Simulation summary

quartz (silica) (P3_221, #154), C_O-H_i pair, charge +1, C1 symmetry, local vibrational mode: the only one, mainly a stretch of C-H by r2SCAN -> harmonic wavenumber 3116 cm-1, harmonic wavenumber (D in place of the defect's H) 2287 cm-1, harmonic wavenumber (¹³C in place of ¹²C at the defect's C) 3107 cm-1
Si(001)-(2×1) surface covered with adsorbed hydrogen, loss peak (mostly the Si-H stretch of SiH2 bonded to two Si) in the infrared difference spectrum (after less before, reacting groups only, field normal to the surface, 20 cm-1 line width) of the step H* + H* → H2(g) (with one atom from each of two neighbouring top atoms that aren't dimerised (SiH-H and SiH-H); each site atom also has an outer H), 2.4 nm² cell by r²SCAN+rVV10 (remark: the product may have lower forms) -> harmonic wavenumber 2207 cm-1